First-principles data

Q: What does MACE-MPA-0 (machine-learned potential) give for Co3Fe2Pt in P3m1 (remark: without LO-TO splitting)?
A: The highest phonon wavenumber at q = 0 (without LO–TO splitting) is 232 cm⁻¹.